Simulation summary

compound & system & theory & remark & result \\
\hline
clean Ir(111) & band of the scissor of CH2 bonded to C and Ir (mixed with the bend of CH bonded to two C and Ru; one mode per cell) at the reacting site after the step Ru(EtCp)2 → C14H17Ru* + H* (Ru(EtCp)2 dissociates at a C-H bond of an ethyl's CH3), slab model with a cell area of 1.0 nm² & r2SCAN+rVV10 & such values missed their lab check in r2SCAN+rVV10; the product may have lower forms & harm. freq. 1415 cm-1 \\
AlN & Zr–vacancy defect pair (Zr_Al–V_Al), charge -1, spin 1/2, about C1 symmetry, nucleus: Al with 4 N at 1.87 to 1.90 Å, 1.87 Å from the atom with the most spin & PBEsol on HSE06 geometries & the sign means little, as η is near 1 & ²⁷Al quadrupolar coupling constant 3.70 MHz \\
rutile GeO2 (P42/mnm) with Zr at 4.17% of the Ge positions and a dopant density of 1.5 × 10²¹ /cm³ & without spin-orbit coupling, periodic arrangement of neutral dopant atoms, undoped bulk r2SCAN cell dimensions & HSE06 on r2SCAN geometries & this method missed its lab check & theoretical shift in bandgap energy from the undoped to the doped crystal (host-like band edges) 0.235 eV \\
bare Ta(110) & ordered monolayer of the amine C4H11N (R-NH2 → RNH2*, R = butyl), 5.21 molecules per nm², 2 per cell & BEEF-vdW on rev-vdW-DF2 geometries & not checked against measurements & energy of reaction per attached molecule starting from the unfunctionalised substrate and the gas (negative if downhill) -0.83 eV; bare-substrate work function 5.01 eV \\